[r2SCAN+rVV10 with HSE06 band edges] tetragonal Rb2K2OI2 (I4/mmm, tetragonal), Ba on the Rb site (remark: further charges may be stable): full width at half maximum of the emission band at 300 K for hole capture at charge 0 = 0.38 eV
[r2SCAN+rVV10] orthorhombic CsCaI3 (Pnma), (010) surface, ending in half a plane of CsI over I: occupied surface-state level above the bulk VBM = 0.42 eV, direction-averaged surface stress (tensile positive) = 0.1 N/m
[HSE06] cubic TiAuIn (F-43m, cubic), (100) slab, top layer half a layer of Au, then TiIn, from the bulk band edges: ionization potential (IP) = 4.68 eV
[r2SCAN] MgZn3Ga2 (Immm), (121) surface, ending in Zn over Zn and 2 Ga: outward relaxation of surface Zn atoms relative to the slab center = -0.70 angstrom
[HSE06] monoclinic Cu2SiTe3 (Cc, monoclinic), (010) slab, top layer CuSiTe2, then Cu2Te2, from the bulk band edges: EA = 4.04 eV
[HSE06] rutile germanium dioxide, N on the O site next to an interstitial H atom (remark: N_O–H_i(+4) may not be converged): trap level E_t − E_v (4+/+) = 0.13 eV, trap depth E_c − E_t (4+/+) = 3.61 eV
[r2SCAN+rVV10 with HSE06 band edges] monoclinic InAl2As3 (Cc, monoclinic), vacancy on the As sublattice, position 4a, x/a = 0.14, y/b = 0.09, z/c = 0.39: trap level E_t − E_v (2−/3−) = 1.95 eV, trap depth E_c − E_t (2−/3−) = 0.08 eV
[r2SCAN] anti-CdI2-type dititanium oxide, isolated Co solute atom (remark: it replaces Ti; with a chemical potential of -0.33 eV for the replaced atom): solution energy E_sol (elemental solute reference) = 1.95 eV